Simulation summary

transition-state theory on rev-vdW-DF2//r2SCAN+rVV10 (no better than guessing on published processes) run on bare Mo(110) versus amorphous Si3N4 with 4.3 NH2 and 4.3 NH per nm², initial uptake of MoCl5 after the inhibitor pyrrole (100 Pa; a layer with a one-molecule gap in each cell wherever it stays), precursor at 10 Pa (remark: this method missed its lab check on sticking probabilities; first steps on ideal surfaces, not a film's selectivity; one patch of a glass that a learned potential made; the limits are for a further step that takes 1 s or no time; the slab has a lower form; this approach missed its lab check on selectivity; uptake on Mo(110) is rough; uptake on Si3N4 is rough) finished: lower limit of the common logarithm of the Mo(110)-to-Si3N4 uptake-rate ratio at 550 °C = -0.9, upper bound of log_10(r_Mo(110)/r_Si3N4), r = uptake rate, at 550 °C = 1.4